Calculations on Rb12Na [No. 204] with Meep, on r2SCAN yield a wire-grid extinction ratio at 248 nm of -0.3 dB and a wire-grid transmittance at 248 nm of 78 %. With Meep, on r2SCAN+U with the gap of HSE06, we obtain for crednerite CuMnO2 a wire-grid extinction ratio at 248 nm of 24.4 dB and a wire-grid transmittance at 248 nm of 49 %. With Meep, on r2SCAN, we obtain for Sr5In2Bi6 [Pbam] a wire-grid extinction ratio at 248 nm of 22.2 dB and a wire-grid transmittance at 248 nm of 46 %. Calculations on spinel ZnGa2O4 [No. 227] with Meep, on r2SCAN with the gap of HSE06 yield a wire-grid extinction ratio at 248 nm of 3.1 dB and a wire-grid transmittance at 248 nm of 87 %.